{"formula": "ZrCu2Sn", "sg": "P6_3/mmc", "case": "neutral Sn vacancy, calculated in a cell of 32 atoms", "xc": "SOGGA", "electronic density of states near the Fermi level (within about 0.4 eV) [states/eV per atom]": 0.298}
{"formula": "Au4InSb", "sg": "P2/c", "xc": "LDA", "electronic density of states near the Fermi level (within about 0.4 eV) [states/eV per atom]": 0.359}
{"formula": "HfTaSSe3", "sg": "P3m1", "case": "substitutional F on the S site, 1 out of 4", "xc": "r²SCAN+D3(BJ)", "remark": "doubtful: the average over energy may be far from the value at the Fermi level itself, and can even change the other way", "electronic density of states near the Fermi level (within about 0.4 eV) [states/eV per atom]": 0.313}
{"formula": "Sr2Pt5Ag5", "sg": "Pmmm", "case": "substitutional Au on the Pt site (next to 5 Ag and 3 Pt), 1 out of 10", "xc": "PBEsol", "electronic density of states near the Fermi level (within about 0.4 eV) [states/eV per atom]": 0.376}
{"formula": "Ag4Mn3Te8", "sg": "R-3m", "case": "substitutional Cr on the Mn site, 1 out of 6", "xc": "r²SCAN+rVV10", "electronic density of states near the Fermi level (within about 0.4 eV) [states/eV per atom]": 0.472, "spin polarisation near the Fermi level [%]": 40.15, "M_tot per cell [μ_B]": 20.79, "maximum local spin moment [μ_B]": 4.122}
{"formula": "ordered W2.5Mo0.5Al", "sg": "P-4m2", "case": "substitutional Sn on the Al site, 1 out of 8", "xc": "r²SCAN", "electronic density of states near the Fermi level (within about 0.4 eV) [states/eV per atom]": 0.403}
{"formula": "PtPd4Se8", "sg": "R-3m", "xc": "r²SCAN", "electronic density of states near the Fermi level (within about 0.4 eV) [states/eV per atom]": 0.367}
{"formula": "Ti3WSi8", "sg": "C222", "case": "neutral Si vacancy (next to 5 Si, 4 Ti and 1 W), 24-atom cell", "xc": "r²SCAN", "electronic density of states near the Fermi level (within about 0.4 eV) [states/eV per atom]": 0.354}